First-principles data

Task: estimate the PBEsol+SOC result for Mn₄Co₃Ni [P4/mmm].
Answer: density of electronic states g(E) within roughly 0.2 eV on either side of the Fermi level 0.865 states/eV per atom, maximum site-projected spin moment 3.142 Bohr magnetons and maximum on-site orbital magnetic moment (absolute value) 0.043 Bohr magnetons

Task: estimate the HSE06 result for Ti₇Ni [Im3̄m].
Answer: density of electronic states g(E) within roughly 0.2 eV on either side of the Fermi level 1.524 states/eV per atom

Q: What does PBEsol give for W4Pd [Fmmm]?
A: The density of electronic states g(E) within roughly 0.2 eV on either side of the Fermi level is 0.559 states/eV per atom.

Q: What does r²SCAN give for PdPtSi₂ [P4mm] ([100] axis strained uniaxially by -0.5%)?
A: The density of electronic states g(E) within roughly 0.2 eV on either side of the Fermi level is 0.180 states/eV per atom, the average Fermi velocity is 7.626 10⁵ m/s, the E_strained − E_unstrained is 0.130 meV/atom and the applied uniaxial stress (σ > 0 for tension) is -0.569 GPa.

Q: What does r²SCAN give for CaLaCo₄As₄ [P4/mmm]?
A: The density of electronic states g(E) within roughly 0.2 eV on either side of the Fermi level is 0.490 states/eV per atom, the spin polarisation in the vicinity of the Fermi level is -1.62 %, the G_H is 52.69 GPa, the polycrystalline Young's modulus (Hill) is 133.7 GPa, the second-order elastic constant C11 is 207.4 GPa and the second-order elastic constant C12 is 37.00 GPa.

Q: What does HSE06 give for Sr₂PtLi [R3m] (with the lattice vectors of Sr₂PtZn)?
A: The density of electronic states g(E) within roughly 0.2 eV on either side of the Fermi level is 0.559 states/eV per atom.

Q: What does WC give for Ag2Te3 [Fdd2]?
A: The density of electronic states g(E) within roughly 0.2 eV on either side of the Fermi level is 0.123 states/eV per atom.

Q: What does PBEsol give for TaRuCoAl [Pmmm]?
A: The density of electronic states g(E) within roughly 0.2 eV on either side of the Fermi level is 0.637 states/eV per atom, the average Fermi velocity is 3.244 10⁵ m/s, the spin polarisation in the vicinity of the Fermi level is 36.52 %, the maximum site-projected spin moment is 0.563 Bohr magnetons, the magnetocrystalline anisotropy energy (positive for an easy axis) is 0.044 meV/atom and the magneto-crystalline anisotropy energy (MAE) per volume (positive values favour an easy axis) is 0.520 MJ/m³.

Q: What does HSEsol give for CrB3 [R-3m]?
A: The density of electronic states g(E) within roughly 0.2 eV on either side of the Fermi level is 0.050 states/eV per atom.

Task: estimate the vdW-DF3-opt2 result for SrTiH4 [R-3m] (at 2 GPa).
Answer: density of electronic states g(E) within roughly 0.2 eV on either side of the Fermi level 0.353 states/eV per atom

Task: estimate the AM05 result for Fe₂Pd₃Ni₃ [Pm] ((001) plane strained biaxially by +0.75%).
Answer: density of electronic states g(E) within roughly 0.2 eV on either side of the Fermi level 1.064 states/eV per atom, spin polarisation in the vicinity of the Fermi level -65.83 % and maximum site-projected spin moment 2.812 Bohr magnetons

Task: estimate the SOGGA result for Sc₂MnAgC [P4/mmm] (remark: not the ground state).
Answer: density of electronic states g(E) within roughly 0.2 eV on either side of the Fermi level 0.900 states/eV per atom, spin polarisation in the vicinity of the Fermi level -49.72 %, maximum site-projected spin moment 1.681 Bohr magnetons, magneto-crystalline anisotropy energy (MAE) per volume (positive values favour an easy axis) -0.988 MJ/m³ and μ_orb of the most magnetic element 0.021 Bohr magnetons

Q: What does PBEsol give for Ti₂BN [Cmcm] ([010] axis strained uniaxially by -1.5%)?
A: The density of electronic states g(E) within roughly 0.2 eV on either side of the Fermi level is 0.358 states/eV per atom, the E_strained − E_unstrained is 2.516 meV/atom and the applied uniaxial stress (σ > 0 for tension) is -5.413 GPa.

Q: What does vdW-DF2 give for AgBi [Pmma] (with the lattice vectors of CuBi)?
A: The density of electronic states g(E) within roughly 0.2 eV on either side of the Fermi level is 0.344 states/eV per atom.

Q: What does r²SCAN give for Ba₃Sn₂Ge₂ [Immm]?
A: The density of electronic states g(E) within roughly 0.2 eV on either side of the Fermi level is 0.497 states/eV per atom.

Task: estimate the HSEsol result for Sn3Te [P4/mmm] (remark: doubtful).
Answer: density of electronic states g(E) within roughly 0.2 eV on either side of the Fermi level 0.376 states/eV per atom and average Fermi velocity 9.764 10⁵ m/s

Q: What does v2-sregTM give for manganese(III) sulfide [R3̄c]?
A: The density of electronic states g(E) within roughly 0.2 eV on either side of the Fermi level is 0.475 states/eV per atom and the maximum site-projected spin moment is 2.334 Bohr magnetons.

Q: What does mBEEF give for NaRhCl6 [R-3] (remark: doubtful: the cells may be in different spin or electronic states, so their differences needn't come from the stated change)?
A: The density of electronic states g(E) within roughly 0.2 eV on either side of the Fermi level is 1.016 states/eV per atom.

Task: estimate the HSEsol result for ScIr₂Hf [Fm3̄m].
Answer: density of electronic states g(E) within roughly 0.2 eV on either side of the Fermi level 0.534 states/eV per atom and average Fermi velocity 7.716 10⁵ m/s

Task: estimate the HSE06 result for NbMnGa [P6₃/mmc].
Answer: density of electronic states g(E) within roughly 0.2 eV on either side of the Fermi level 0.408 states/eV per atom and maximum site-projected spin moment 3.726 Bohr magnetons

Q: What does HISS give for MAX-phase Zr₂InN ([0001] axis strained uniaxially by +0.5%)?
A: The density of electronic states g(E) within roughly 0.2 eV on either side of the Fermi level is 0.342 states/eV per atom, the E_strained − E_unstrained is 0.372 meV/atom and the applied uniaxial stress (σ > 0 for tension) is 0.960 GPa.

Experiment gives UAs (Fm-3m) an ordered moment of 2.2 μB (for U).
Task: estimate the PBEsol+SOC result for UAs [P63/mmc].
Answer: density of electronic states g(E) within roughly 0.2 eV on either side of the Fermi level 3.112 states/eV per atom, maximum site-projected spin moment 2.077 Bohr magnetons, maximum on-site orbital magnetic moment (absolute value) 3.137 Bohr magnetons and total energy with respect to the Pm3̄m structure 398.2 meV/atom

Task: estimate the PBEsol result for BaIrRh₂In₄ [R3̄m] ((112̄0) plane strained biaxially by +3%).
Answer: density of electronic states g(E) within roughly 0.2 eV on either side of the Fermi level 0.549 states/eV per atom, E_strained − E_unstrained 15.45 meV/atom and average of the two in-plane principal stresses (tension taken as positive) 3.459 GPa

Q: What does r2SCAN+rVV10 give for RaSrCaFeS₆ [F4̄3m]?
A: The density of electronic states g(E) within roughly 0.2 eV on either side of the Fermi level is 0.472 states/eV per atom, the spin polarisation in the vicinity of the Fermi level is -29.82 % and the maximum site-projected spin moment is 2.594 Bohr magnetons.